Simulation summary

compound	symmetry	theory	result
AlK₃P₂	P1̄	r2SCAN+rVV10	electron effective mass for density of states calculations 0.35 m₀; 300 K effective density of conduction-band states NC 5.1e+18 per cm³; energy separation to the next conduction band 0.55 eV; hole effective mass 4.3 m₀; hole DOS effective mass 5.7 m₀; NV (300 K) 3.4e+20 per cm³
ZrAgYS₄	Imma	DFT (r2SCAN)	electron effective mass for density of states calculations 0.43 m₀; 300 K effective density of conduction-band states NC 7.1e+18 per cm³; energy separation to the next conduction band 0.26 eV; hole effective mass 0.57 m₀; hole DOS effective mass 0.75 m₀; NV (300 K) 1.6e+19 per cm³
La3SbO7	P-1	DFT (r2SCAN)	electron effective mass for density of states calculations 1.0 m₀; 300 K effective density of conduction-band states NC 2.7e+19 per cm³; energy separation to the next conduction band 0.77 eV; hole effective mass 4.6 m₀; hole DOS effective mass 5.7 m₀; NV (300 K) 3.4e+20 per cm³
MgGe₃Br₈	R3̄m	r2SCAN+rVV10	electron effective mass for density of states calculations 0.67 m₀; 300 K effective density of conduction-band states NC 1.4e+19 per cm³; energy separation to the next conduction band 0.71 eV; hole effective mass 2.0 m₀; hole DOS effective mass 6.8 m₀; NV (300 K) 4.4e+20 per cm³
Co₉Ba₂O₁₄	R3̄	r2SCAN+U	electron effective mass for density of states calculations 2.9 m₀; 300 K effective density of conduction-band states NC 1.2e+20 per cm³; energy offset of the next same-spin conduction band 0.05 eV; opposite-spin CB edge relative to the overall CB minimum 0.12 eV; hole effective mass 5.8 m₀; hole DOS effective mass 9.5 m₀
Fr₅ClF₄	C2/m	r2SCAN+rVV10	electron effective mass for density of states calculations 0.33 m₀; 300 K effective density of conduction-band states NC 4.8e+18 per cm³; energy separation to the next conduction band 1.36 eV; hole effective mass 12 m₀; hole DOS effective mass 15 m₀; NV (300 K) 1.5e+21 per cm³
Ag2HgO2	P43212	DFT (r2SCAN)	electron effective mass for density of states calculations 1.2 m₀; 300 K effective density of conduction-band states NC 3.3e+19 per cm³; energy separation to the next conduction band 1.65 eV; hole effective mass 2.9 m₀; hole DOS effective mass 3.5 m₀; NV (300 K) 1.6e+20 per cm³
CsTlBeBr4	P21/m	r2SCAN+rVV10	electron effective mass for density of states calculations 1.1 m₀; 300 K effective density of conduction-band states NC 3e+19 per cm³; energy separation to the next conduction band 0.08 eV; hole effective mass 1.4 m₀; hole DOS effective mass 2.8 m₀; NV (300 K) 1.2e+20 per cm³
C₁₃H₉BrN₂	P1̄	r2SCAN+rVV10	electron effective mass for density of states calculations 1.6 m₀; 300 K effective density of conduction-band states NC 5.2e+19 per cm³; energy separation to the next conduction band 0.00 eV; hole effective mass 1.6 m₀; hole DOS effective mass 2.5 m₀; NV (300 K) 9.8e+19 per cm³
lanthanum selenite	P1̄	DFT (r2SCAN)	electron effective mass for density of states calculations 5.3 m₀; 300 K effective density of conduction-band states NC 3e+20 per cm³; energy separation to the next conduction band 0.12 eV; hole effective mass 7.8 m₀; hole DOS effective mass 9.2 m₀; NV (300 K) 7e+20 per cm³
nitrochlorobenzene	P1̄	r2SCAN+rVV10	electron effective mass for density of states calculations 4.1 m₀; 300 K effective density of conduction-band states NC 2.1e+20 per cm³; energy separation to the next conduction band 0.28 eV; hole effective mass 10 m₀; hole DOS effective mass 11 m₀; NV (300 K) 9.1e+20 per cm³
ZnCeN₂	R3̄m	DFT (r2SCAN)	electron effective mass for density of states calculations 15 m₀; 300 K effective density of conduction-band states NC 1.5e+21 per cm³; energy separation to the next conduction band 0.19 eV; hole effective mass 1.3 m₀; hole DOS effective mass 3.2 m₀; NV (300 K) 1.4e+20 per cm³